Computed values

Formula; Symmetry; System; Theory; Remark; Result
Sn2Sr3GeF18; Immm; -; mBEEF; doubtful: it includes the strain energy of another functional's geometry; ΔHf -3.30 eV per atom
VAl5; P6322; (10-10) surface, 12.6 Å film; r2SCAN+D3(BJ); doubtful; γ_surf 1.97 J/m^2